First-principles data

* CaP₄ in P2₁/c: DFT (r2SCAN) energy separation between the two highest valence bands 0.80 eV
* Ta5Nb in Cmmm: DFT (r2SCAN) reflectance at a wavelength of 450 nm 43 %, reflectance at a wavelength of 550 nm 37 %, reflectance at a wavelength of 633 nm 52 %, reflectance at a wavelength of 650 nm 58 %
* RbCeMnSe₃ in Cmcm: r²SCAN+rVV10 NN Mn–Se separation 2.49 Å, NN Ce–Se separation 2.97 Å, NN Rb–Se separation 3.47 Å
* Ba₄CdRe₂O₁₂ in R3m: DFT (r2SCAN) NN Re–O separation 1.81 Å, NN Cd–O separation 2.17 Å, NN Ba–O separation 2.72 Å
* TlHPO3 in P21/c: DFT (r2SCAN) NN H–O separation 1.02 Å, NN P–O separation 1.51 Å, NN Tl–O separation 2.76 Å
* Ir₂PdZn₈ in Cmmm: DFT (r2SCAN) unscreened plasma energy of the conduction electrons 4.92 eV, smallest principal Drude plasma energy ħω_p 4.24 eV, lowest volume plasmon energy Ep 14.36 eV, −ε′/ε″ (633 nm) 0.49, percentage of solar radiation absorbed by an opaque slab 35 %, visible light transmission (VLT) through a 10 nm film 29 %
* Ba₂Ce₃Se₈ in C2/m: r²SCAN+rVV10 ΔE_hull 114 meV per atom, energy of cohesion 4.96 eV/atom, ρ 4.87 g cm⁻³
* LiVO₂(IO₃)₂ in P2₁/c: DFT (r2SCAN) b-axis hole effective mass 5.3 m₀, hole effective mass mh* at 15° from [100] 5.5 m₀, hole effective mass at 15° from the normal to the ab plane 13 m₀
* Y₃CuSnS₇ in P6₃: GW (G0W0@r²SCAN) QP weight at the VBM 0.74, quasiparticle weight at the conduction band minimum 0.79
* PdCu₄Zn in C2/m: DFT (r2SCAN) elastic constant C11 227 GPa, elastic constant C12 137 GPa, elastic constant C13 107 GPa, elastic constant C22 200 GPa, elastic constant C23 138 GPa, elastic constant C33 242 GPa
* Cr₂Rh₅Ir in Amm2: DFT (r2SCAN) elastic constant C44 143 GPa, elastic constant C55 86.0 GPa, elastic constant C66 81.1 GPa
* BaAu₂Ga in Pnma: DFT (r2SCAN) Bader partial charge averaged over Ba sites 1.32 e, Bader partial charge averaged over Au sites -0.81 e, Bader partial charge averaged over Ga sites 0.29 e
* La₃BiTe₆ in Cmc2₁: r²SCAN shifted to the HSE06 gap + spin-orbit coupling index of refraction for a-polarized light (589 nm) 3.59, refractive index n along [010] at λ = 589 nm 3.54, c-axis refractive index at 589 nm 3.50
* Sr6Si2ON in Fm-3m: r²SCAN+rVV10 number of electrons in occupied 3p states per Si atom 4.1, DOS-weighted average of E − EF over occupied Si 3p states -0.56 eV, number of electrons in occupied 2p states per O atom 5.4, DOS-weighted average of E − EF over occupied O 2p states -3.38 eV, number of electrons in occupied 2p states per N atom 4.9, DOS-weighted average of E − EF over occupied N 2p states -1.06 eV
* KSrRhO₃ in C2/m: DFT (r2SCAN) Bader partial charge averaged over K sites 0.82 e, Bader partial charge averaged over Sr sites 1.59 e, Bader partial charge averaged over Rh sites 1.09 e, Bader partial charge averaged over O sites -1.17 e
* BaSc₂Bi₂O in P4/mmm: r²SCAN+rVV10 σ_abs/V for a small spherical nanoparticle in water at λ = 400–700 nm 11 μm²/μm³, σ_abs/V for a small spherical nanoparticle in water at λ = 700–1350 nm 5.6 μm²/μm³
* Tl₂ErInI₆ in R3: r²SCAN+rVV10 conduction-band effective mass 1.70 m₀
* NaCa3SbO6 in R-3c: DFT (r2SCAN) formation energy per atom -2.61 eV/atom
* AgFeCr₂O₈ in P3̄m1: r²SCAN+U electron mass m* in the basal (ab) plane 1.3 m₀, electron effective mass along c 15 m₀
* HfTe₃O₈ in Ia3̄: r²SCAN + spin-orbit coupling magnitude of the valence-band spin splitting 0.00 meV, α (VB spin splitting) 0.00 eV Å, conduction-electron spin splitting 0.00 meV, conduction-band spin-splitting coefficient α 0.00 eV Å
* C₂₈H₂₂N₂O₁₈Sm₂ in P1̄: hybrid DFT (HSE06) (remark: 4f levels left out) calculated Eg (direct) 4.10 eV
* C12H12Cl4N2Pt in P-1: r²SCAN+rVV10 shifted to the HSE06 gap calculated absorption threshold measured from the band-gap energy 0.05 eV, E_onset (direct absorption, α = 10/μm) 3.47 eV, coefficient of direct absorption for 589 nm light 0.57 per μm, η_max of an ideal 0.5 μm thick solar cell (direct transitions only) 15.0 %
* CaMo₃O(PO₄)₃ in P2₁/m: r²SCAN+U shifted to the HSE06 gap calculated absorption threshold measured from the band-gap energy 1.62 eV, E_onset (direct absorption, α = 10/μm) 6.03 eV, coefficient of direct absorption for 589 nm light 0.00 per μm, η_max of an ideal 0.5 μm thick solar cell (direct transitions only) 1.2 %
* Cu₅Zn₄Ga in P4/mmm: DFT (r2SCAN) Cu 3d contribution to N(EF) in states per eV per Cu atom 0.065, Zn 3d contribution to N(EF) in states per eV per Zn atom 0.006, Ga 4s contribution to N(EF) in states per eV per Ga atom 0.13, Ga 4p contribution to N(EF) in states per eV per Ga atom 0.23